| Compound | Symmetry | Case | Theory | Remark | Result |
|---|---|---|---|---|---|
| clean tungsten (110) surface | - | ordered monolayer of the carboxylic acid C12H24O2 (R-COOH → RCOO* + ½ H2, R = undecyl) | rev-vdW-DF2 | this kind of calculation missed its lab check; at one density or more, a carboxylate has bent over, and binds through its carbon too | grafting density σ with minimum energy per molecule (σ = 3.54, 4.04 or 4.72) 3.54 molecules/nm² |
| amorphous indium-zinc oxide (2:1 In:Zn) | - | In atom (neighbours O at 2.08, 2.18, 2.22, 2.26 and 2.28 Å; nearest metal In at 3.01 Å; 1.88 Å from the defect) at an O vacancy (charge +1; the missing O was bonded to 3 In; nearest metals In at 1.5 Å, In at 1.9 Å, In at 3.4 Å, Zn at 3.5 Å and In at 3.5 Å) | DFT (r2SCAN) | not checked against measurements; a learned potential made the glass; it may ionize in a larger cell; this method's Ga and In couplings were 30 to 70% too small in two measured radicals; the isotropic part lacks core polarization; this form is never the stable one in HSE06 | isotropic hyperfine interaction with the indium-115 nucleus 805 MHz; smallest-magnitude principal value of the ¹¹⁵In hyperfine tensor 763 MHz; ¹¹⁵In HFCC (intermediate-magnitude principal component) 765 MHz; ¹¹⁵In hyperfine coupling tensor principal component (largest in magnitude) 888 MHz |
| Ta | Im-3m | Sn on Ta's site | r2SCAN + defect scattering theory | - | Δρ_0/c in the dilute limit 6.73 μΩ cm per at.% |
| amorphous HfO2 with 6.7 OH per 100 Å² of surface | - | tetrakis(dimethylamido)hafnium adsorbed on a full inhibitor layer of (dimethylamino)trimethylsilane (bound by SiMe3(NMe2) + H* → SiC3H9* + C2H7N; 2.5 per nm²), 1.19 nm² cell | transition-state theory on optB88-vdW//r2SCAN+rVV10 | not checked against measurements; one patch of a glass that a learned potential made; with estimated vibrations | activation energy for molecular desorption from the Arrhenius equation at 250 °C 1.10 eV; log10 k_des (k_des in s⁻¹) for desorption of the intact molecule at 150 °C 5.9; log10 k_des (k_des in s⁻¹) for desorption of the intact molecule at 250 °C 8.5; log10 k_des (k_des in s⁻¹) for desorption of the intact molecule at 350 °C 10.1 |